{"formula": "WAl5", "sg": "P6_322, #182", "case": "Hg dopant on an Al site (site 1 of 3), 1 in every 30 substituted", "xc": "MS2", "remark": "doubtful: it includes the strain energy of another functional's geometry", "substitution energy [eV]": 1.55}
{"formula": "Ti2RhSi2", "sg": "P4/mbm", "case": "(100) surface, 9.1 Å film", "xc": "vdW-DF3-opt1", "calculated band gap [eV]": 0.00}